DFT results

DFT-PBE predicts that CsKPdBr4 (Pmmm) (+4.5% [100]/[010] shear strain) has an average nearest-neighbor distance of 2.787 Å, a shortest K–neighbor distance in the first coordination shell of 3.441 Å and a distance from K to its farthest first-shell neighbor of 3.599 Å. DFT-PBEsol gives ordered In0.5Ga0.5As (P3m1) ((0001) plane strained biaxially by -0.8%) a lowest optical-branch frequency at the BZ center (negative for an imaginary mode) of 34.70 cm-1. DFT (LDA) predicts that ordered MgS0.875Se0.125 (P3m1) has a volume of 22.2 Å^3/atom. DFT-PBE predicts that copper sulfate (Pmn21) has a net magnetic moment μ of 0.09 μ_B/atom.